Within PBE+D3(BJ), a 2D slab of SSeTa (space group P2_1/m) (1 layer thick) is found to have a work function of 4.8 eV.
Within GGA-PBEsol, a (11-20) slab of α-nickel(II) sulfide (3.4-Å-thick slab) is found to have a work function of 5.0 eV.
Within r²SCAN, a thin (100)-oriented layer of HfSi2Zr (~11 Å thick, indexed on the ordered crystal's axes, outermost Zr replaced by Ti) is found to have a work function of 4.0 eV.
Within GGA-PBEsol, a (100) slab of O4TiW (space group Pmma) (5.9-Å-thick slab) is found to have a work function of 4.0 eV.
A (10-10) slab of GeSn (space group P-3m1) (7.4-Å-thick slab passivated with hydrogen) was studied in rev-vdW-DF2, where its work function equals 4.0 eV.
Within GGA-PBEsol, a (111) slab of nickel (12.0-Å-thick slab) is found to have a work function of 5.2 eV. Experiment gives the (111) surface of Ni (Fm-3m) a work function of 5.22 eV (fcc, single crystal, (111) face, thermionic emission).
A (010) slab of MoPt2 (space group Immm) (5.9-Å-thick slab) was studied in GGA-PBEsol, where its work function equals 4.9 eV.
Within r²SCAN, a (001) slab of AgZr2 (space group I4/mmm) (6.0-Å-thick slab) is found to have a work function of 3.7 eV.
Within GGA-PBE, a (100) slab of MoSi4W (space group C2/m) (4.1-Å-thick slab) is found to have a work function of 4.7 eV.
Within r²SCAN, the (11-20) surface of ZnGeAs2 (space group R3m) (6.0 Å film) is found to have a work function of 5.3 eV.
Within RPBE, the (100) surface of MnP (space group Pnma) (5.1 Å film) is found to have a work function of 4.7 eV.
Within r²SCAN+SOC, a (11-20) film of TaC (about 11 Å thick, with Ge for the outermost C) is found to have a work function of 4.9 eV.
A thin (11-20)-oriented layer of NbSiTa (thickness ≈ 8 Å) was studied in GGA-PBE, where its work function equals 4.2 eV.
A (0001) slab of hexagonal molybdenum disilicide (8.8-Å-thick slab) was studied in PW91, where its work function equals 4.2 eV. In experiments on MoSi2 (I4/mmm), the work function is 4.73 eV.
A (010) slab of AgAs4Co (space group P2_1/c) (6.0-Å-thick slab) was studied in GGA-PBE, where its work function equals 4.7 eV.
Within GGA-PBEsol, a (001) slab of iron (space group Fm-3m) (5.1-Å-thick slab) (remark: doubtful) is found to have a work function of 5.1 eV. In experiments on Fe (Im-3m), the work function is 4.4 eV ((001) face, approximate value).
A (010) slab of PdSi2Ti (space group Pmc2_1) (9.5-Å-thick slab) was studied in GGA-PBEsol, where its work function equals 4.7 eV.
A (110) slab of C2TaV (space group P4/mmm) (8.7-Å-thick slab) was studied in r²SCAN, where its work function equals 3.8 eV.
Within r²SCAN, a (101) slab of Si3TiV4 (space group I4/mcm) (10.6-Å-thick slab) is found to have a work function of 4.2 eV.
Within GGA-PBE, the (010) surface of PtSi2C2Sn (space group Imm2) (4.8 Å film) is found to have a work function of 4.9 eV.
Within optB88-vdW, a (010) slab of C54 titanium digermanide (8.5-Å-thick slab) is found to have a work function of 4.6 eV.
Within WC, a (001) slab of ε-cobalt monosilicide (8.8-Å-thick slab) is found to have a work function of 4.4 eV. When CoSi (P213) is measured, the work function is 4.87 eV (polycrystal).
A (100) slab of AsLaMn (space group P4/nmm) (4.0-Å-thick slab) was studied in GGA-PBEsol, where its work function equals 2.9 eV.
Within GGA-PBE, a (100) slab of CoGeNiSi (space group P2_1) (4.6-Å-thick slab) is found to have a work function of 4.7 eV.
Within GGA-PBE, a sheet of GeSb2Se2Te2 (space group Cm) (2 layers) (remark: doubtful) is found to have a work function of 5.6 eV.
Within rev-vdW-DF2, a 2D slab of HfSe2Te2Ti (space group Pm) (number of layers: 2) (remark: doubtful) is found to have a work function of 5.1 eV.
Within GGA-PBE, a (010) slab of C54 titanium disilicide (space group Fddd) (10.3-Å-thick slab) is found to have a work function of 4.6 eV. As measured, TiSi2 (Fddd) has a work function of 3.95 eV.
A (010) slab of CGe3Si2Sn2 (space group Cm) (7.8-Å-thick slab) was studied in r²SCAN, where its work function equals 4.4 eV.
Within GGA-PBEsol, a (010) slab of CKO2 (space group Pbam) (5.5-Å-thick slab) is found to have a work function of 3.8 eV.
Within GGA-PBEsol, a (100) slab of I5La3Si (space group P-1) (7.8-Å-thick slab) (remark: doubtful) is found to have a work function of 3.3 eV.
A (010) slab of MgO4Zn3 (space group Amm2) (4.0-Å-thick slab) was studied in GGA-PBE, where its work function equals 5.6 eV.
A (100) slab of Al2CuTi (space group Imm2) (5.5-Å-thick slab) was studied in GGA-PBE, where its work function equals 3.6 eV.